Calculated properties

| compound | space group | method | enthalpy of mixing ΔH_mix from the R3 end members K₂PbHgCl₆ and Na₂PbHgCl₆ [meV atom⁻¹] |
|---|---|---|---|
| KNaPbHgCl₆ | R3, no. 146 | LAK | 6.570 |